ScAsSe (#62), (001) surface, slab thickness = 4.5 Å; HSE06+BSE; binding energy E<sub>b</sub> of the lowest-energy direct exciton: 0.636 eV
Ti<sub>4</sub>ZnGeC<sub>2</sub> (#187), (11-20) surface, slab thickness = 4.6 Å; DFT-r2SCAN; WF: 3.47 eV
Ti<sub>3</sub>Co<sub>2</sub>Al (#123), (110) surface, slab thickness = 4.0 Å; EAM (force field); surface energy σ: 1.54 J m-2
LaScAgGa (#216); rMS-RPBEl; density of states within about 0.4 eV of the Fermi energy: 0.857 states/eV per atom
Nb<sub>5</sub>Ru (#123), (110) surface, slab thickness = 4.5 Å; r²SCAN+D3(BJ); density of states within about 0.2 eV of the Fermi energy: 1.146 states/eV per atom
SbSeCl (#11), atomically thin sheet, 1 monolayer; r²SCAN+D3(BJ) (remark: doubtful: it relaxed to a cell whose proportions differ from the given one's by over 8%); cleavage energy: 0.23 J m-2
ScCu2Zn10 (P-1), neutral C interstitial, 26-atom cell, from the pure elements; DFT-PBEsol; formation enthalpy: 1.98 eV
BaGa (#139), (100) surface, slab thickness = 3.7 Å; DFT-r2SCAN; WF: 3.41 eV
Ti<sub>2</sub>V<sub>3</sub>W (#166); DFT-PBEsol; cell volume per atom: 15.0 Å^3/atom
Au<sub>5</sub>Ag (#38), O<sub>i</sub><sup>×</sup> center, supercell of 36 atoms; DFT (LDA); density of states within about 0.4 eV of the Fermi energy: 0.297 states/eV per atom
Sr<sub>2</sub>PdAg (#11); DFT-PBEsol; cell volume per atom: 28.1 Å^3/atom
BaInP (P4/nmm), (110) surface, 9.6 Å film; DFT-r2SCAN; surface energy σ: 0.31 J m-2
Zr<sub>2</sub>TaSe<sub>5</sub>Te (#8), atomically thin sheet, 1 monolayer; rVV10; formation energy from the elements: -0.91 eV per atom
ordered Mg<sub>0.75</sub>Zn<sub>0.25</sub>O (#8), (010) surface, slab thickness = 4.9 Å; DFT-PBEsol; ionisation energy: 5.52 eV
Fe2NiAs (I4/mmm), (100) surface, 7.0 Å film; DFT-r2SCAN; density of states within about 0.2 eV of the Fermi energy: 0.578 states/eV per atom; largest atomic spin magnetic moment: 3.148 Bohr magnetons
CaSnO<sub>3</sub> (#148), Pt<sub>Ca</sub> center, 1 in every 6 substituted; DFT-PBEsol; cell spin magnetic moment: 2 Bohr magnetons; largest atomic spin magnetic moment: 1.208 Bohr magnetons